Calculated properties

zinc-blende gallium phosphide, Tc dopant on a Ga site, charge 0, atom: P with 1 Tc at 2.29 Å and 3 Ga at 2.38 Å, 2.3 Å from the defect
functional: r2SCAN ΔSCF
remark: such values missed their lab check, which had only other elements; one k-point can split like atoms by about 0.3 eV
P 2p binding energy shift with respect to the pristine bulk: 0.00 eV
initial-state contribution to the P 2p core-level shift relative to the perfect crystal: 0.06 eV
screening contribution to the P 2p binding-energy shift with respect to the pristine crystal: -0.06 eV

zinc-blende InP in F-43m, Cd on In's site next to Sn on In's site, charge 0, atom: P with 1 Sn at 2.50 Å, 2 In at 2.57 Å and 1 Cd at 2.58 Å, 2.5 Å from the defect
functional: PBEsol ΔSCF on r2SCAN geometries
remark: such values missed their lab check, which had only other elements; one k-point can split like atoms by about 0.3 eV
P 2p binding energy shift with respect to the pristine bulk: 0.12 eV

overlayer of Al2O3 on (001)-oriented InP terminated by indium atoms, added P atom (bonded to 3 O at 1.50 to 1.60 Å and 1 P at 2.16 Å; 0.4 Å into the InP from the interface) at P on In's site (charge +2; 0.4 Å into the InP from the interface) in a stack
functional: HSE06 ΔSCF
remark: atoms' shifts narrowly missed their lab check; one small model of the interface; includes a wider rearrangement of the stack; atoms move off their sites
ΔBE(P 2p) vs. the interior average of defect-free InP: 5.29 eV

ZrSiO4 in I41/amd, P on Si's site next to a vacancy of O, charge -3, atom: P with 1 O at 1.68 Å and 1 Zr at 2.40 Å, part of the defect
functional: HSE06 ΔSCF on r2SCAN geometries
remark: such values missed their lab check, which had only other elements
P 2p core-level binding energy shift relative to substitutional P on the Si site in charge state +1: -7.38 eV